First-principles data

## AlCrO3(AsO4) (P1)
DFT-r2SCAN results
D_calc: 3.66 g/cm3
cohesive energy (E_coh): 4.93 eV/atom